Computed values

At the PBE0-D3(BJ)//ωB97X-D3(BJ) level, the gas-phase dissociative electron attachment e⁻ + Al(NEt2)2 → Al(NEt2) + NEt2⁻ (remark: not checked against measurements) shows a thermochemical reaction threshold ΔE(0 K) of 1.35 eV.
According to HSE06 ΔSCF on r²SCAN+rVV10 geometries, a surface O atom (bonded to 2 Ta; 3.0 Å below the surface's top heavy atom; one of 10 alike) of non-crystalline Ta$_{2}$O$_{5}$ carrying 4.7 OH per nm² of surface (remark: its lab check passed, but had no case like this; one small patch, and a learned potential made the glass; the surface is metastable, as it has a lower form) has an O 1s binding energy (referenced to the vacuum level, calibrated to one measured line) of 535.36 eV and an O 1s binding energy shift relative to the substrate peak of 0.04 eV.
According to r²SCAN+rVV10 with HSE06 band edges, Cl on Te's site in trigonal Te [P3121] (in the growth that favours it most, with chemical potentials relative to the elements of -1.2 eV for Cl and 0 eV for Te) (remark: an unsure finite-size correction; not checked against measurements) has a defect formation energy of the +1 charge state for E$_{F}$ at the valence band edge of 0.57 eV, a defect formation energy of the 0 charge state for E$_{F}$ at the valence band edge of 0.97 eV, a defect formation energy of the -1 charge state for E$_{F}$ at the valence band edge of 1.43 eV and a defect formation energy at mid-gap of 0.88 eV.
At the scalar-relativistic r²SCAN level, the Cl + Fe system (two neutral atoms in free space) (lowest potential curve found, separated-atom asymptote set to zero) (remark: not checked against measurements) shows a potential energy of interaction with the atoms 0.5 Å apart of 861.9 eV, a potential energy of interaction with the atoms 0.6 Å apart of 499.2 eV, a potential energy of interaction with the atoms 0.7 Å apart of 283.2 eV, a potential energy of interaction with the atoms 0.8 Å apart of 160.1 eV, a potential energy of interaction with the atoms 0.9 Å apart of 95.31 eV and a potential energy of interaction with the atoms 1 Å apart of 59.79 eV.
At the r²SCAN molecular dynamics level, a struck C lattice atom in SiC (silicon carbide) [#186] (4H polytype, PKA on one of the inequivalent sites with 4 Si nearest neighbors, 192-atom supercell at 0 K, recoil along [0.59 -1 0.41 -0.04], 34° from the direction to a bonded neighbor, impact parameter 0.4 Å with the C atom 3.0 Å ahead, single trajectory at a PKA energy of 29.7 eV) shows a kinetic energy of the primary knock-on atom at 23.71 fs of 4.21 eV, a kinetic energy of the primary knock-on atom at 36.92 fs of 1.88 eV, a kinetic energy of the primary knock-on atom at 53.53 fs of 0.86 eV, a kinetic energy of the primary knock-on atom at 81.2 fs of 0.84 eV, a kinetic energy of the primary knock-on atom at 122.01 fs of 0.07 eV and a kinetic energy of the primary knock-on atom at 180.84 fs of 0.38 eV.
According to transition-state theory on r²SCAN+rVV10, the reaction C2H5S2* → C2H4S + S* + H* at a full inhibitor layer of 1,2-ethanedithiol (bound by ethanedithiol + NH2* → C2H5S2* + NH3; 3.4 per nm²) on amorphous Si$_{3}$N$_{4}$ film surface with NH$_{2}$ and NH site densities of 4.3 and 4.3 nm⁻², respectively (supercell area of 1.16 nm²) (remark: this method missed its lab check on layers' densities and losses; its edge-sharing tetrahedra may be unusually reactive; one patch of a glass that a learned potential made; other bonds change too; the reference surface relaxed to a lower form; the slab has a lower form) has a forward Arrhenius activation energy at 250 °C of 2.11 eV, a log10 of the forward-reaction A-factor (in 1/s) at 250 °C of 12.4, a decadic logarithm of the rate constant for the forward step in s⁻¹ at 250 °C of -7.9, a log10 of the back-reaction rate constant in s⁻¹ at 250 °C of -0.9, an Arrhenius activation energy for desorption of the gaseous product at 250 °C of 0.47 eV and a log10 of the pre-exponential factor for product desorption in s⁻¹ at 250 °C of 15.6.
According to HSE06, the H–Zr complex (H$_{\mathrm{i}}$–Zr$_{\mathrm{Si}}$) in α-quartz silica (charge 0, spin 1/2, about C1 symmetry, nucleus: Si with 4 O at 1.61 to 1.67 Å, 3.14 Å from the atom with the most spin) (remark: this charge is never the stable one; the isotropic part lacks core polarization) has a ²⁹Si HFC A$_{xx}$ (principal value of smallest magnitude) of -7.04 MHz, a ²⁹Si principal hyperfine coupling constant (intermediate in magnitude) of -7.31 MHz and a silicon-29 hyperfine interaction along the principal axis of strongest coupling of -20.3 MHz.
At the r2SCAN level, an O atom (bonded to 1 In, 1 Ga and 2 Zn; to 1 Ga and 2 Zn without the defect; 3.81 Å from the defect) at interstitial H (charge -1; as a hydroxyl; nearest metals Zn at 2.2 Å, Ga at 2.4 Å, Ga at 2.6 Å, In at 2.7 Å and Ga at 3.1 Å) in InGaZnO$_{4}$ (amorphous) (remark: not checked against measurements; a learned potential made the glass; the structure isn't a minimum in HSE06; metals trap two of the electrons, and in HSE06 such forms are almost never as stable as charge +1; includes a lasting rearrangement of the glass; without the cell's charged background, about 0.2 eV higher per unit of positive charge; with the core hole its sign may differ) shows an initial-state O 1s core-level binding energy shift relative to the O average in the defect-free film of 0.14 eV and an initial-state oxygen 1s core-electron binding energy minus that of the same atom without the defect of 0.72 eV.
According to PBE0-D3(BJ) on r²SCAN+rVV10 geometries, one CO2 molecule in B/P co-doped amorphous silica (3 B and 2 P per 14 Si, Si$_{28}$B$_{6}$P$_{4}$O$_{75}$ supercell) (site: bottleneck of one cell, ring atoms: 8 Si, 1 B, 2 P, 11 O, center to nearest atom of undisturbed glass: 1.85 Å, closest contact: C–O 2.52 Å) (remark: not checked against measurements; the glass is a bond-switching model) has an activation energy of permeability (peak of the lowest-barrier path across the glass, gas-phase reference) of 0.49 eV and a bottleneck energy of the easiest diffusion path through the glass, relative to the most stable site of 0.76 eV.
According to LAK on r²SCAN geometries, an O atom (bonded to 2 Ga and 1 Zn at 1.82 to 1.99 Å) in amorphous phase of In-Ga-Zn-O with 1:2:1 cation stoichiometry (no defects, quench #4) (remark: such values missed their lab check; a learned potential made the glass) has a ¹⁷O QCC (C_Q) of 4.35 MHz.
At the LAK on r²SCAN geometries level, an O atom (bonded to 4 Zn at 1.93 to 2.00 Å) in amorphous phase of In-Ga-Zn-O with 1:3:2 cation stoichiometry (no defects, quench #7) (remark: such values missed their lab check; a learned potential made the glass) shows a ¹⁷O QCC (C_Q) of -1.75 MHz.
According to B2GP-PLYP-D3(BJ)//ωB97X-D3(BJ), the gas-phase dissociative electron attachment e⁻ + Si(CH2SiMe3)F3 → SiF3⁻ + CH2SiMe3 (remark: not checked against measurements) has a thermochemical reaction threshold ΔE(0 K) of 2.05 eV.